Simulation summary

[PBEsol+SOC] MgSnSe3 (R-3): average volume per atom = 24.3 Å³ per atom
[GGA-PBEsol] tetragonal LaY4Ag (No. 123): N(E) within ~0.2 eV of E_F = 1.565 states/eV per atom, modulus of rigidity (Hill average) = 20.88 GPa, aggregate Young's modulus Y (VRH) = 54.19 GPa, elastic constant C11 = 78.61 GPa, elastic constant C12 = 19.52 GPa, elastic constant C13 = 39.32 GPa
[r²SCAN] Li2RaGeSe4 (I-42m), +1.6% biaxial strain in the (001) plane, other dimensions held: calculated E_g = 1.90 eV
[GGA-PBEsol] rhombohedral SnGe3 (No. 166): formation energy per atom = 0.04 eV per atom
[r²SCAN] monoclinic Na2CdSiS3Te (No. 8) (remark: without LO-TO splitting): top zone-centre optical mode = 538 cm⁻¹
[HSEsol] rhombohedral Sc2N (No. 166): bulk modulus B_0 = 114 GPa
[r²SCAN] tetragonal AlB2N3 (No. 119), at 12 GPa: lowest ω_opt(Γ) (< 0 if imaginary) = 345.9 cm⁻¹, average κ_L at 300 K = 240.6 W/m·K, in-plane (⊥ c) lattice thermal conductivity at 300 K = 276.9 W/m·K, directionally averaged lattice thermal conductivity at 300 K without isotope scattering = 259.7 W/m·K
[N12] NaLuO2 (P63/mmc), at 6 GPa: lowest ω_opt(Γ) (< 0 if imaginary) = 29.20 cm⁻¹, average ε_∞ = 3.476, directionally averaged long-wavelength refractive index = 1.865, n_e − n_o = -0.233